Computed values

Within GGA-PBEsol, CaInGe (P6_3/mmc) is found to have a density of electronic states g(E) within roughly 0.4 eV on either side of the Fermi level of 0.228 states/eV per atom.
Sc3VRu4 (P4/mmm) was studied in LDA, where its density of electronic states g(E) within roughly 0.4 eV on either side of the Fermi level equals 0.663 states/eV per atom.
A neutral vacant Pd site (site 2 of 3) in Ba2Pd4InSn3 (P-4m2) (30-atom cell) was studied in r2SCAN+SOC, where its density of electronic states g(E) within roughly 0.4 eV on either side of the Fermi level equals 0.574 states/eV per atom.
Al on the Si site in Rh2AgSi (P4/mmm) (1 in 8) was studied in r2SCAN+D3(BJ), where its density of electronic states g(E) within roughly 0.4 eV on either side of the Fermi level equals 0.460 states/eV per atom.